* FePt4 (space group I4/m, #87): DFT-PBEsol bulk modulus B 260 GPa
* MgZr6Sn (space group P-6m2, #187): DFT (r2SCAN) bulk modulus B 94 GPa
* ZrTiTaGe2 (space group Cmmm): PET-OMat-S (machine-learned potential) bulk modulus B 145 GPa
* CsLiTeCl6 (space group P312): DFT-PBEsol bulk modulus B 14 GPa
* Y5AuSe4 (space group I4/m, #87): DFT-PBEsol bulk modulus B 82 GPa
* Co4CuPt3Ni6 (space group P1, #1): EAM (force field) bulk modulus B 193 GPa
* CdI2-type silicon disulfide (space group P-3m1, #164): rVV10 bulk modulus B 46 GPa
* Au4Ag3Cd2 (space group C2/m): DFT (r2SCAN) bulk modulus B 117 GPa
* Y5PtS4 (space group I4/mmm): DFT-PBEsol bulk modulus B 96 GPa
* V5W3Pd4 (space group I4mm, #107): PET-OMat-S (machine-learned potential) bulk modulus B 193 GPa
* Sr4Zn2N2AsP (space group Pm, #6): PET-OMAD-S (machine-learned potential) bulk modulus B 55 GPa
* ilmenite-type LN (space group R-3, #148): SevenNet-0 (machine-learned potential) bulk modulus B 76 GPa; vs measured: LiNbO3 (trigonal, R3c): bulk modulus = 117.38 GPa (single crystal, 298 K, Hill average of single-crystal constants, adiabatic, ultrasonic pulse)